Calculated properties

AuCuRhZn(110) slab (F-43m), 10.6 Å thin film / r²SCAN / near-Fermi-level density of states (DOS, window half-width ≈ 0.2 eV) 0.349 states/eV per atom
Nb2W2Mo3 (C2/m) / r²SCAN / near-Fermi-level density of states (DOS, window half-width ≈ 0.2 eV) 0.467 states/eV per atom
InNSr, thin (100)-oriented layer, roughly 10 angstroms thick, using the ordered phase's crystallographic axes, outermost indium atoms replaced by thallium / GGA-PBEsol / near-Fermi-level density of states (DOS, window half-width ≈ 0.2 eV) 0.313 states/eV per atom
AgNiO2, thin (001)-oriented layer, roughly 7 angstroms thick, using the ordered phase's crystallographic axes, outermost silver atoms replaced by gold / r²SCAN / near-Fermi-level density of states (DOS, window half-width ≈ 0.2 eV) 0.213 states/eV per atom / spin polarization near the Fermi level 40.53 % / max. atomic spin moment ms 0.988 μ_B
Ta2Ru3 (I4/mmm), (110) surface, 8.9 Å film / rMS-RPBEl / near-Fermi-level density of states (DOS, window half-width ≈ 0.2 eV) 0.912 states/eV per atom
As2Cu2Sr, thin (100)-oriented layer, roughly 11 angstroms thick, using the ordered phase's crystallographic axes, outermost copper atoms replaced by nickel / GGA-PBEsol / near-Fermi-level density of states (DOS, window half-width ≈ 0.2 eV) 0.490 states/eV per atom
Mg2PdSn2(001) slab (I41/amd), 19.6 Å thin film / GGA-PBEsol / near-Fermi-level density of states (DOS, window half-width ≈ 0.2 eV) 0.344 states/eV per atom
Mg4YPt2 (P42/mnm), (001) surface, 11.1 Å film / HSE (remark: doubtful) / near-Fermi-level density of states (DOS, window half-width ≈ 0.2 eV) 0.431 states/eV per atom